Calculated properties

When the gas-phase dissociative electron attachment e⁻ + NEt3 → CH3CH2N(CH2)CH2CH3⁻ + CH3 (parent molecule: triethylamine) is calculated with CCSD(T)//ωB97X-D3(BJ) (remark: not checked against measurements), the thermodynamic energy threshold E_thr at 0 K is 3.46 eV. When the gas-phase dissociative electron attachment e⁻ + HfCpCl → HfCl + Cp⁻ is calculated with ωB97M-V//ωB97X-D3(BJ) (remark: not checked against measurements; a ground state's spin is unsure; spin-contaminated), the thermodynamic energy threshold E_thr at 0 K is 2.85 eV.